Al(tBu)3 adsorbed on α-cristobalite SiO2(101) with 4.9 single silanols per nm² (not dissociated, surface concentration 0.61E14 cm-2) was studied in RPBE-D3//r²SCAN+rVV10 (remark: the same calculation in r2SCAN+rVV10 missed its lab check), where its ΔE_ads (negative means binding) equals -1.20 eV.

Within ωB97M-V//ωB97X-D3(BJ), the dissociative (e,2e) reaction of gas-phase YBr leading to Br⁺ and atomic Y (remark: not checked against measurements; includes a large, rough spin-orbit shift; an atom's spin-orbit lowering may be too small) is found to have a thermochemical threshold at 0 K of 16.15 eV.

Within HSE06 on r²SCAN geometries, a Zn atom (bonded to 5 O; to 4 O without the defect; 2.46 Å from the defect) at interstitial H (charge -1; as a hydroxyl; nearest metals Zn at 2.5 Å, In at 2.8 Å, In at 2.8 Å, Ga at 3.0 Å and Ga at 3.1 Å) in amorphous In-Ga-Zn oxide (In:Ga:Zn = 4:1:1) (remark: such values missed their lab check; a learned potential made the glass; it may ionize in a larger cell; metals trap two of the electrons, and in HSE06 such forms are almost never as stable as charge +1) is found to have a ⁶⁷Zn quadrupole coupling constant (C_Q) of -31.5 MHz.

Within RPBE//rev-vdW-DF2, the dissociation of adsorbed SiHCl3 into adsorbed SiCl3 and H on the Si-terminated (111) surface of C54-phase TiSi2 with 8.8 preadsorbed Si atoms per nm² (cell cross-section 1.36 nm^2) (remark: not checked against measurements) is found to have a ΔE_r (each adsorbed species calculated separately) of -0.48 eV.

Within r²SCAN-D4//ωB97X-D3(BJ), the gas-phase electron-impact dissociative ionization e + B(OH)2 → B(OH)⁺ + OH + 2e (remark: not checked against measurements) is found to have a thermochemical threshold at 0 K of 13.82 eV.

the reaction MoO2(acac)2(g) + 1/2 N2O(g) → Mo(s) + 7/2 CH3CHO(g) + 3 CO(g) + 1/2 N2(g) (acac: acetylacetonate) was studied in CCSD(T) with measured sublimation enthalpies, where its enthalpy of reaction at 298 K equals 2.56 eV.

Within rev-vdW-DF2, the reaction MoO2Cl* → MoOCl* + O* on Mo/Si-terminated tetragonal MoSi2(110) is found to have a breaking Mo-O bond distance at the TS of 2.41 Å, a rigid-slab imaginary frequency at the first-order saddle point, given as a positive number of 46 cm^-1, a Q_ads^TS (Bader, net) of -1.89 e and a ZPE correction to E_a,fwd of -0.01 eV.

An O atom (bonded to 4 Zn; 3.94 Å from the defect) at an O vacancy holding one H (charge -1; as H on metal; the missing O was bonded to 2 Ga and 1 Zn; nearest metals Zn at 1.6 Å, Ga at 1.8 Å, Zn at 3.0 Å, Ga at 3.2 Å and Zn at 3.3 Å) in amorphous gallium-zinc oxide (1:2 Ga:Zn) was studied in r²SCAN (remark: not checked against measurements; a learned potential made the glass; metals trap two of the electrons, and in HSE06 such forms are almost never as stable as charge +1; without the cell's charged background, about 0.2 eV higher per unit of positive charge; with the core hole its sign may differ), where its ΔE_B(O 1s, initial state) with respect to the pristine-film O average equals 0.13 eV and its initial-state O 1s core-level binding energy shift relative to the same atom in the defect-free structure equals -0.06 eV.

Co/Si-terminated CoSi2(110) with adsorbed cyclo-CH(SiH2)CHCHCHCH was studied in rev-vdW-DF2, where its Bader net charge Q_ads equals -1.06 e, its ΔΦ upon adsorption (1 adsorbate per 1.21 nm²) equals -0.57 eV and its highest harmonic wavenumber of the adsorbate equals 3102 cm^-1.

Within HSE06 on r²SCAN geometries, a Ga atom (neighbours O at 1.85, 1.86 and 1.87 Å; H at 1.57 Å; nearest metal Zn at 2.63 Å; 1.57 Å from the defect) at interstitial H (charge -1; as H on metal; nearest metals Ga at 1.6 Å, Ga at 2.0 Å, In at 2.6 Å, Zn at 3.5 Å and Zn at 3.5 Å) in amorphous InGaZnO4 quenched at 270 K/ps (remark: such values missed their lab check; a learned potential made the glass; usually not the lowest form at this charge) is found to have a ⁷¹Ga C_Q of -15.7 MHz and a quadrupolar asymmetry parameter η_Q of 0.17.

Within HSE, ruthenium substituting for yttrium (Ru_{Y}) in YAG (Y3Al5O12) in #230 is found to have a most positive stable charge state of 2 e.

The reaction Ru(chd)(CO)3 → Ru(chd)(CO)2* + CO (Ru(chd)(CO)3 = tricarbonyl(1,3-cyclohexadiene)ruthenium) at a full inhibitor layer of butanal (bound by butanal → C4H8O*; 0.9 per nm²) on a-Si3N4 with an areal density of 4.3 per nm² for NH2 and 4.3 per nm² for NH (simulation cell cross-section 1.16 nm²) was studied in HSE06-D3(BJ)//r²SCAN+rVV10 (remark: not checked against measurements; an unconfirmed saddle; its edge-sharing tetrahedra may be unusually reactive; one patch of a glass that a learned potential made; the slab has a lower form), where its apparent barrier (transition state vs. separated reactants) equals 0.81 eV, its activation barrier from the adsorbed state equals 1.71 eV and its ΔE_TS = E_TS(with inhibitor) − E_TS(without inhibitor), best site on each surface equals 0.01 eV.